Computed values

formula & case & method & remark & vacuum-aligned VBM of WSe₂ (vacuum taken below the polar layer) [eV] & CBO (WSe₂ CBM minus polar-layer CBM) [eV] & lowest conduction-band energy of WSe₂ referred to the vacuum on the polar-layer side of the heterostructure [eV] \\
\hline
1L-WSe₂ on polar 1L-CuBiP₂Se₆ & cells: 2×2 on 1×1, polar layer: strained to match, dipole toward WSe₂, Cu side at the interface & HSE06 on r2SCAN+rVV10 geometries & not checked against measurements & -5.801 & 0.329 & -3.768 \\